| Formula | Symmetry | System | Theory | Density of states within about 0.2 eV of the Fermi level [states/eV per atom] | Mean Fermi velocity [10⁵ m/s] |
|---|---|---|---|---|---|
| hexagonal WN | #187 | uniaxial strain ∥ [112̄0]: -1.5% | LDA | 0.518 | 7.065 |